Computed values

perovskite SrTiO3 with 1 La for Sr and 1 Na for Sr in 4 formula units, lowest arrangement found, stress-free, space group P1, pseudocubic axes a ≤ b ≤ c | GGA-PBEsol (remark: not checked against measurements; functionals disagree on how polar it is; the soft mode is very sensitive to the pseudopotentials; the cell is polar, so this may be a frozen ferroelectric's response; omits the quantum motion that keeps real SrTiO3 non-polar; includes local shifts around the defects) | ionic contribution to the polarization based on formal charges: 9.2 μC cm⁻²
perovskite SrTiO₃ with 4 Sr replaced by Ca in a supercell of 8 formula units, epitaxial (001) film, in-plane biaxial strain of +3%, single quasirandom supercell in space group Pm, a ≤ b in pseudocubic notation | LDA (remark: not checked against measurements; the perovskite cell's tilts and polarity may come from its cation order; for one orientation of the dopants; the cell is polar, so this may be a frozen ferroelectric's response; omits the quantum motion that keeps real SrTiO3 non-polar; includes local shifts around the defects) | ionic contribution to the polarization based on formal charges: 39.7 μC cm⁻²
TiO₂:Gd (rutile, 2 Gd_Ti + 1 V_O in 16 f.u.), minimum-energy configuration among those examined, no residual stress, sp. gr. P1, rutile parent-cell axes (a ≤ b) | GGA-PBEsol (remark: not checked against measurements; the rutile cell is partly reconstructed; the rutile cell can't hold a distortion that may lower it; the cell is polar, so this may be a frozen ferroelectric's response; undoped rutile TiO2 comes out much too soft; includes local shifts around the defects) | ionic contribution to the polarization based on formal charges: 13.7 μC cm⁻²
perovskite SrTiO₃ with 1 Ti replaced by Sn in a supercell of 8 formula units, stress-free, space group R3, pseudocubic axes a ≤ b ≤ c | GGA-PBEsol (remark: not checked against measurements; the cell is polar, so this may be a frozen ferroelectric's response; omits the quantum motion that keeps real SrTiO3 non-polar; includes local shifts around the defects) | ionic contribution to the polarization based on formal charges: 13.8 μC cm⁻²
rutile TiO2, (110) film at +2% biaxial strain, space group Ima2, the ideal rutile cell's axes a ≤ b | GGA-PBEsol (remark: not checked against measurements; functionals disagree on how polar it is; the cell is polar, so this may be a frozen ferroelectric's response; undoped rutile TiO2 comes out much too soft) | ionic contribution to the polarization based on formal charges: 8.4 μC cm⁻²
rutile TiO₂ codoped with 1 Al_Ti and 1 F_O per 8 f.u., most energetically favorable configuration examined, (101) film epitaxially constrained to the SnO₂ lattice, symmetry P1, ideal rutile parent-cell axes | GGA-PBEsol (remark: not checked against measurements; for one orientation of the dopants; the cell is polar, so this may be a frozen ferroelectric's response; undoped rutile TiO2 comes out much too soft; includes local shifts around the defects) | ionic contribution to the polarization based on formal charges: 25.1 μC cm⁻²
TiO₂:Bi (rutile, 2 Bi_Ti + 1 V_O in 8 f.u.), most stable configuration found, cell and ions fully relaxed, Cm symmetry, ideal rutile axes (a ≤ b) | LDA (remark: not checked against measurements; the cell is polar, so this may be a frozen ferroelectric's response; undoped rutile TiO2 comes out much too soft; includes local shifts around the defects) | ionic contribution to the polarization based on formal charges: 16.7 μC cm⁻²
(Dy, H) co-doped anatase TiO₂ (1 Dy_Ti + 1 H_i in 8 f.u.), stress-free P1 structure, lowest-energy arrangement identified, parent anatase axes, a ≤ b | GGA-PBEsol (remark: not checked against measurements; the cell is polar, so this may be a frozen ferroelectric's response; includes local shifts around the defects) | ionic contribution to the polarization based on formal charges: 5.6 μC cm⁻²
perovskite BaTiO3 with 1 Sn for Ti in 8 formula units, stress-free, space group R3m, pseudocubic axes a ≤ b ≤ c | GGA-PBEsol (remark: not checked against measurements; the cell is polar, so this may be a frozen ferroelectric's response; includes local shifts around the defects) | ionic contribution to the polarization based on formal charges: 19.4 μC cm⁻²
superlattice of alternating rutile TiO₂ and SnO₂ layers in the (001) orientation, Amm2 phase at zero stress, repeating sequence of 3 and 3 cation layers, undistorted rutile axes chosen with a ≤ b | GGA-PBEsol (remark: not checked against measurements; the cell is polar, so this may be a frozen ferroelectric's response; undoped rutile TiO2 comes out much too soft) | ionic contribution to the polarization based on formal charges: 10.1 μC cm⁻²
perovskite SrTiO3 with 1 Ba for Sr in 4 formula units, (111) film at +2% biaxial strain, space group Pm, pseudocubic axes a ≤ b ≤ c | r2SCAN+rVV10 (remark: not checked against measurements; for one orientation of the dopants; the cell is polar, so this may be a frozen ferroelectric's response; omits the quantum motion that keeps real SrTiO3 non-polar; includes local shifts around the defects) | ionic contribution to the polarization based on formal charges: 24.0 μC cm⁻²
rutile TiO2 with 1 Zr for Ti in 8 formula units, (101) film clamped to the lattice of RuO2, space group P1, the ideal rutile cell's axes | LDA (remark: not checked against measurements; functionals disagree on whether it's polar; for one orientation of the dopants; the cell is polar, so this may be a frozen ferroelectric's response; undoped rutile TiO2 comes out much too soft; includes local shifts around the defects) | ionic contribution to the polarization based on formal charges: 2.7 μC cm⁻²
perovskite BaTiO3 with 1 Mg for Ba in 8 formula units, stress-free, space group P4mm, pseudocubic axes a ≤ b ≤ c | GGA-PBEsol (remark: not checked against measurements; the cell is polar, so this may be a frozen ferroelectric's response; includes local shifts around the defects) | ionic contribution to the polarization based on formal charges: 37.3 μC cm⁻²
TiO₂:Ga (rutile, 2 Ga_Ti + 1 V_O in 8 f.u.), most energetically favorable configuration examined, (101) film epitaxially constrained to the SnO₂ lattice, symmetry P1, ideal rutile parent-cell axes | r2SCAN+rVV10 (remark: not checked against measurements; for one orientation of the dopants; the cell is polar, so this may be a frozen ferroelectric's response; undoped rutile TiO2 comes out much too soft; includes local shifts around the defects) | ionic contribution to the polarization based on formal charges: 20.7 μC cm⁻²
anatase TiO₂ supercell of 8 formula units with 2 Ti replaced by Al and 1 O vacancy, lowest arrangement found, (101) film at -2% biaxial strain, space group P-1, the ideal anatase cell's axes | r2SCAN+rVV10 (remark: not checked against measurements; the anatase cell is partly reconstructed; an anion lies between two sites, so this means little; functionals give different space groups; for one orientation of the dopants; includes local shifts around the defects) | ionic contribution to the polarization based on formal charges: 0.0 μC cm⁻²
perovskite-type SrTiO₃, (110) film clamped to the lattice of SrNbO3, space group Cc, pseudocubic axes a ≤ b | LDA (remark: not checked against measurements; the cell is polar, so this may be a frozen ferroelectric's response; its symmetry isn't settled; omits the quantum motion that keeps real SrTiO3 non-polar) | ionic contribution to the polarization based on formal charges: 24.2 μC cm⁻²
perovskite SrTiO₃ with 3 Ti replaced by Zr in a supercell of 8 formula units, one SQS supercell relaxed to zero stress, P1 symmetry, pseudocubic a ≤ b ≤ c | LDA (remark: not checked against measurements; the cell is polar, so this may be a frozen ferroelectric's response; omits the quantum motion that keeps real SrTiO3 non-polar; includes local shifts around the defects) | ionic contribution to the polarization based on formal charges: 12.0 μC cm⁻²
perovskite-type SrTiO₃, (001) film at +1% biaxial strain, space group Ima2, pseudocubic axes a ≤ b | GGA-PBEsol (remark: not checked against measurements; the cell is polar, so this may be a frozen ferroelectric's response; omits the quantum motion that keeps real SrTiO3 non-polar) | ionic contribution to the polarization based on formal charges: 19.5 μC cm⁻²
Ruddlesden-Popper phase Sr₂TiO₄ with 2 La-for-Sr and 2 Na-for-Sr substitutions per 4 formula units, lowest arrangement found, stress-free, space group Cmm2, the ideal Ruddlesden-Popper cell's axes a ≤ b | r2SCAN+rVV10 (remark: not checked against measurements; the cell is polar, so this may be a frozen ferroelectric's response; includes local shifts around the defects) | ionic contribution to the polarization based on formal charges: 6.5 μC cm⁻²
anatase TiO2 with 1 P for Ti and 1 N for O in 8 formula units, lowest arrangement found, stress-free, space group P1, the ideal anatase cell's axes a ≤ b | GGA-PBEsol (remark: not checked against measurements; the cell is polar, so this may be a frozen ferroelectric's response; includes local shifts around the defects) | ionic contribution to the polarization based on formal charges: 19.4 μC cm⁻²
TiO₂:Al (rutile, 2 Al_Ti + 1 V_O in 16 f.u.), lowest arrangement found, (100) film at -1% biaxial strain, space group Cm, the ideal rutile cell's axes | GGA-PBEsol (remark: not checked against measurements; the rutile cell can't hold a distortion that may lower it; the cell is polar, so this may be a frozen ferroelectric's response; undoped rutile TiO2 comes out much too soft; includes local shifts around the defects) | ionic contribution to the polarization based on formal charges: 7.9 μC cm⁻²
rutile TiO2 with 1 Ge for Ti in 8 formula units, (101) film clamped to the lattice of SnO2, space group P1, the ideal rutile cell's axes | LDA (remark: not checked against measurements; the cell is polar, so this may be a frozen ferroelectric's response; undoped rutile TiO2 comes out much too soft; includes local shifts around the defects) | ionic contribution to the polarization based on formal charges: 19.4 μC cm⁻²
Zr-doped rutile TiO₂ (1 Zr replacing Ti in 8 formula units), coherent (110) epitaxy on MoO₂, film symmetry Cm, indexed on the ideal rutile cell with a ≤ b | LDA (remark: not checked against measurements; for one orientation of the dopants; the cell is polar, so this may be a frozen ferroelectric's response; undoped rutile TiO2 comes out much too soft; includes local shifts around the defects) | ionic contribution to the polarization based on formal charges: 4.7 μC cm⁻²
TiO₂:Nd (rutile, 2 Nd_Ti + 1 V_O in 12 f.u.), minimum-energy configuration among those examined, no residual stress, sp. gr. P1, rutile parent-cell axes (a ≤ b) | GGA-PBEsol (remark: not checked against measurements; the rutile cell is partly reconstructed; the rutile cell can't hold a distortion that may lower it; an anion lies between two sites, so this means little; the cell is polar, so this may be a frozen ferroelectric's response; undoped rutile TiO2 comes out much too soft; includes local shifts around the defects) | ionic contribution to the polarization based on formal charges: 22.2 μC cm⁻²